DFT results

K2NpI4Cl2 in No. 12 / r2SCAN+U / mean Bader effective charge QB of K: 0.89 e / mean Bader effective charge QB of Np: 2.08 e / mean Bader effective charge QB of I: -0.62 e / mean Bader effective charge QB of Cl: -0.69 e
FeBe12 in No. 139 / DFT (r2SCAN) / mean Bader effective charge QB of Fe: -0.16 e / mean Bader effective charge QB of Be: 1.16 e
Ag3IF2 in C2/m / DFT (r2SCAN) / mean Bader effective charge QB of Ag: 0.58 e / mean Bader effective charge QB of I: -0.24 e / mean Bader effective charge QB of F: -0.75 e
FrIn(SeO4)2 in No. 147 / DFT (r2SCAN) / mean Bader effective charge QB of Fr: 0.94 e / mean Bader effective charge QB of In: 2.13 e / mean Bader effective charge QB of Se: 3.00 e / mean Bader effective charge QB of O: -1.13 e
Li4CoF6 in Cmcm / r2SCAN+U / mean Bader effective charge QB of Li: 0.91 e / mean Bader effective charge QB of Co: 1.54 e / mean Bader effective charge QB of F: -0.86 e
MgRhZn2 in No. 123 / DFT (r2SCAN) / mean Bader effective charge QB of Mg: 1.59 e / mean Bader effective charge QB of Rh: -1.18 e / mean Bader effective charge QB of Zn: -0.20 e
Rb4As2Se5 in No. 8 / r2SCAN+rVV10 / mean Bader effective charge QB of Rb: 0.81 e / mean Bader effective charge QB of As: 0.46 e / mean Bader effective charge QB of Se: -0.83 e
C6H4B2Cl6N2Se in No. 15 / r2SCAN+rVV10 / mean Bader effective charge QB of C: 0.18 e / mean Bader effective charge QB of H: 0.12 e / mean Bader effective charge QB of B: 2.12 e / mean Bader effective charge QB of N: -1.45 e / mean Bader effective charge QB of Se: 1.24 e / mean Bader effective charge QB of Cl: -0.69 e
CaPdO(AsO4) in No. 2 / DFT (r2SCAN) / mean Bader effective charge QB of Ca: 1.66 e / mean Bader effective charge QB of Pd: 1.29 e / mean Bader effective charge QB of As: 2.79 e / mean Bader effective charge QB of O: -1.15 e
BaScP in No. 129 / r2SCAN+rVV10 / mean Bader effective charge QB of Ba: 0.91 e / mean Bader effective charge QB of Sc: 1.33 e / mean Bader effective charge QB of P: -2.25 e
Ba4SiAs4 in No. 218 / r2SCAN+rVV10 / mean Bader effective charge QB of Ba: 1.33 e / mean Bader effective charge QB of Si: 0.82 e / mean Bader effective charge QB of As: -1.53 e
Zr2NbSi2 in No. 127 / DFT (r2SCAN) / mean Bader effective charge QB of Zr: 1.35 e / mean Bader effective charge QB of Nb: 0.31 e / mean Bader effective charge QB of Si: -1.50 e
Bi2MnF11 in No. 15 / r2SCAN+U / mean Bader effective charge QB of Bi: 2.50 e / mean Bader effective charge QB of Mn: 2.28 e / mean Bader effective charge QB of F: -0.66 e
CsLiHfSe3 in No. 63 / r2SCAN+rVV10 / mean Bader effective charge QB of Cs: 0.80 e / mean Bader effective charge QB of Li: 0.86 e / mean Bader effective charge QB of Hf: 2.12 e / mean Bader effective charge QB of Se: -1.26 e
Na3Cu2O4 in No. 14 / DFT (r2SCAN) / mean Bader effective charge QB of Na: 0.87 e / mean Bader effective charge QB of Cu: 1.09 e / mean Bader effective charge QB of O: -1.20 e
SrZn6Si2 in No. 123 / DFT (r2SCAN) / mean Bader effective charge QB of Sr: 1.33 e / mean Bader effective charge QB of Zn: 0.02 e / mean Bader effective charge QB of Si: -0.73 e
YbAl2Cl8 in I41/acd / r2SCAN+rVV10 / mean Bader effective charge QB of Yb: 1.62 e / mean Bader effective charge QB of Al: 2.46 e / mean Bader effective charge QB of Cl: -0.82 e
Ba3CaRe2N6 in No. 164 / DFT (r2SCAN) / mean Bader effective charge QB of Ba: 1.49 e / mean Bader effective charge QB of Ca: 1.55 e / mean Bader effective charge QB of Re: 1.35 e / mean Bader effective charge QB of N: -1.46 e
PO2 in No. 11 / r2SCAN+rVV10 / mean Bader effective charge QB of P: 3.09 e / mean Bader effective charge QB of O: -1.54 e
Ni2CuGa in No. 123 / DFT (r2SCAN) / mean Bader effective charge QB of Ni: -0.19 e / mean Bader effective charge QB of Cu: -0.04 e / mean Bader effective charge QB of Ga: 0.41 e
NaHg2I5 in No. 1 / r2SCAN+rVV10 / mean Bader effective charge QB of Na: 0.87 e / mean Bader effective charge QB of Hg: 0.44 e / mean Bader effective charge QB of I: -0.35 e
Ti6AlGe3 in No. 63 / DFT (r2SCAN) / mean Bader effective charge QB of Ti: 1.02 e / mean Bader effective charge QB of Al: -0.75 e / mean Bader effective charge QB of Ge: -1.78 e
SrPd2In5 in No. 71 / DFT (r2SCAN) / mean Bader effective charge QB of Sr: 1.42 e / mean Bader effective charge QB of Pd: -1.00 e / mean Bader effective charge QB of In: 0.11 e
KN3O4 in P21/c / DFT (r2SCAN) / mean Bader effective charge QB of K: 0.90 e / mean Bader effective charge QB of N: 0.40 e / mean Bader effective charge QB of O: -0.53 e